Computed values

* transition state for gas-phase ligand exchange between WH2Br3 and AlH3 to give WH3Br2 and AlH2Br, doublet path: ωB97X-D3(BJ) Nα − Nβ on the first reactant fragment 0.98
* Ge-O bond breaking by HCl(aq) in GeO2 modeled as a Ge(OGeH3)2(OH)-OGeH3 cluster, 3 further explicit waters, etchant at 1 mol/L, its parts already together, associative path: r2SCAN-D4/SMD//B3LYP-D4 (remark: this method missed its lab check) G(reactant complex) − G(separated reactants) at 25 °C 3.3 kJ/mol, ΔG‡(TS1) vs. separated reactants (Ge–Cl formation + H transfer, 25 °C) 18.0 kJ/mol, G_rel of the 1st intermediate (adduct, T = 25 °C, referenced to separated reactants) 18.2 kJ/mol, ΔG of the second intermediate vs. separated reactants (adduct, 25 °C) 18.7 kJ/mol, Gibbs free energy change ΔG on going from the separated reactants to the second TS (Ge–O scission) at 25 °C 31.7 kJ/mol, free energy of the product complex with respect to the isolated reactants at 25 °C 16.6 kJ/mol
* wurtzite GaN, Mn_Ga–Vac_N pair, charge 0, spin 5/2, about Cs symmetry, nucleus: N with 4 Ga at 1.94 to 1.97 Å, 3.16 Å from the atom with the most spin: HSE06 nitrogen-14 hyperfine interaction tensor eigenvalue closest to zero 1.25 MHz, principal component of A(¹⁴N) with the second-largest magnitude 1.26 MHz, principal ¹⁴N hyperfine coupling constant of largest magnitude 2.30 MHz, part of the ¹⁴N hyperfine constant a_iso due to core-electron spin polarization -0.20 MHz
* Nb4N3 (I4/mmm), Hf migration by the vacancy mechanism, on Nb's site, paired with a vacancy of Nb, rich limits set by the pure elements or spontaneous vacancies, ignoring other compounds: PBEsol on r2SCAN geometries (remark: the same calculation in r2SCAN missed its lab check; diffusion in real samples may be far faster) activation energy of diffusion with equilibrium vacancies, Nb-rich 6.02 eV, activation energy of diffusion with equilibrium vacancies, N-rich 3.98 eV
* an extra Co atom in organosilicate glass (SiCOH) with CH2 as a quarter of its bridges, charge 0, mean over cells: r2SCAN (remark: the glass is a bond-switching model) q_Bader(Co) at the starting point of migration 0.95 e, total magnetic moment in the initial state of migration 3 Bohr magnetons, dNN(Co) in the initial state of migration 1.57 Å, elastic strain energy of the glass network at the start of migration 4.94 eV
* amorphous Ga-Zn-O with Ga:Zn = 1:2, O atom (of those within 4 Å) whose 1s level changes most at an O vacancy (charge +2): r2SCAN with half a core hole (remark: such values missed their lab check; a learned potential made the glass; most sites include a lasting rearrangement of the glass) mean O K-edge absorption onset over 31 sites (cross-section threshold 0.25 Mb, 1 eV broadening, calibrated to the measured ZnO peak) 532.14 eV, min E_onset of the O K edge (31 sites, σ_abs = 0.25 Mb, broadening 1 eV, aligned to exp. ZnO peak) 531.09 eV, upper end of the range of oxygen K-edge onsets across 31 sites (defined at 0.25 Mb, 1 eV spectral broadening, energy axis calibrated with the measured ZnO peak) 533.07 eV, standard deviation (1σ) of the O K-edge absorption onset over 31 sites 0.49 eV, average O K-edge NEXAFS onset energy (5 sites each bonded to 2 Ga and 1 Zn, 0.25 Mb cross-section criterion, 1 eV broadening, aligned using the experimental ZnO peak) 532.40 eV, average O K-edge NEXAFS onset energy (4 sites each bonded to 2 Ga and 2 Zn, 0.25 Mb cross-section criterion, 1 eV broadening, aligned using the experimental ZnO peak) 532.55 eV
* MgO (Fm-3m), Ti on Mg's site next to a vacancy of O, in its lowest form at each charge: HSE06 (remark: the supercell may bias an open shell's anisotropy; not checked against measurements) variation in defect formation energy with Fermi level at the top of the valence band, charge state -1, isotropic volume change of -1.5% 128 meV, variation in defect formation energy with Fermi level at the top of the valence band, charge state -1, isotropic volume change of +1.5% -129 meV, change in defect formation energy at -2% biaxial strain in the (001) plane, most favorable orientation, charge state -1, Fermi level at the VBM 113 meV, change in defect formation energy at +2% biaxial strain in the (001) plane, most favorable orientation, charge state -1, Fermi level at the VBM -386 meV, formation energy at -1% strain under [110] uniaxial stress relative to the unstrained crystal, charge state -1, energetically most favourable orientation, Fermi level at the valence band maximum 8 meV, formation energy at +1% strain under [110] uniaxial stress relative to the unstrained crystal, charge state -1, energetically most favourable orientation, Fermi level at the valence band maximum -131 meV
* Si-I, W_Si defect, charge -1, spin 1/2, about D2d symmetry, nucleus: Si with 3 Si at 2.35 to 2.36 Å and 1 W at 2.41 Å, 2.41 Å from the atom with the most spin, mean of 4 alike: HSE06 (remark: the isotropic part lacks core polarization) ²⁹Si isotropic hyperfine coupling constant 40.4 MHz, b(²⁹Si) (A∥ = a + 2b) 0.81 MHz
* encounter complex in the gas-phase protolytic reaction of YCl3 with H2O2 yielding Y(OOH)Cl2 and HCl, singlet: ωB97M-V//ωB97X-D3(BJ) (remark: not checked against measurements) H_rel (298 K, separated reactants as zero) -111.5 kJ/mol
* substrate-free HfO2 film with a thickness of 6 cation layers, cut parallel to the (100) plane of the polar Pca21 crystal, polar axis c, 1×2 cell, bare, doped with 1 La for Hf and 1 F for O per 51 Å² cell, dopants in the outermost cation layer: r2SCAN+rVV10 (remark: not checked against measurements; the doped film is only metastable) shortest La–F distance 2.52 Å, mean bond-vector change far from the dopant atoms 0.01 Å
* WSi2 (I4/mmm), dissolved Fe, rich limits set by the pure elements or spontaneous vacancies, ignoring other compounds: r2SCAN (remark: not checked against measurements; may not be converged with the cell's size; this route is in doubt) equilibrium activation energy for diffusion by the interstitial mechanism, relative to its most stable site (W-rich limit) 5.82 eV, equilibrium activation energy for diffusion by the interstitial mechanism, relative to its most stable site (Si-rich limit) 6.60 eV
* monoclinic HfO2 (P21/c), W on Hf's site next to interstitial H, net spin 1 μB at charge 0 and 2 μB at charge -1: HSE06 (0/-1) acceptor level above the valence band 4.70 eV, (0/-1) acceptor level below the conduction band 1.02 eV
* the reaction Rh(acac)3(g) + 15/16 Si2H6(g) → Rh(s) + 15/8 SiH3OC(CH3)(CHC(CH3)(O))(g) + 9/8 CHCOH(g) + 1.406 C2H4(g) + 9/16 CO2(g), acac: acetylacetonate: RPBE//rev-vdW-DF2 (remark: this method missed its lab check, putting depositions too far uphill) ΔE_elec of reaction 2.76 eV, reaction Gibbs energy at 200 °C with all gaseous species at partial pressures of 1 bar -0.02 eV, reaction Gibbs energy at 300 °C with all gaseous species at partial pressures of 1 bar -0.55 eV, reaction Gibbs energy at 400 °C with all gaseous species at partial pressures of 1 bar -1.08 eV
* perovskite cell of 8 SrTiO3 units with co-substitution of 6 Sr by Ba and 6 Ti by Zr, one quasi-random cell, stress-free, space group Cm: DD-PBE0 on r2SCAN+rVV10 geometries (remark: not checked against measurements) computed bandgap energy 4.60 eV
* layered hexagonal (held flat) Al0.75Sc0.25N with Zr on 6.25% of the cation sites and compensating vacancies on 2.08% of the cation sites, clamped to the wurtzite phase's (0001) plane at +2% biaxial strain, one quasi-random Al32Sc12Zr3N48 cell: r2SCAN+rVV10 average Bader charge of Al 2.51 e, average Bader charge of Sc 1.87 e, average Bader charge of Zr 2.30 e, average Bader charge of N -2.29 e
* the reaction Ni(CH2CHCH2)(Cp)* → Ni(CH2CCH2)(Cp)* + H* on Si-terminated NiSi2(111) precovered with 2.6 N(CH3)2 per nm², 1.15 nm² cell: harmonic transition-state theory on optB88-vdW//rev-vdW-DF2 (remark: the same calculation in rev-vdW-DF2 missed its lab check on clean surfaces' barriers; may be too fast, as any rise to the separated fragments isn't counted) base-10 logarithm of the forward reaction rate constant in s⁻¹ at 200 °C -2.3, base-10 logarithm of the forward reaction rate constant in s⁻¹ at 300 °C 0.5, base-10 logarithm of the forward reaction rate constant in s⁻¹ at 400 °C 2.6, log10 γ (reaction probability per gas-phase collision with the surface, no blocking by the layer, 300 °C) -5.5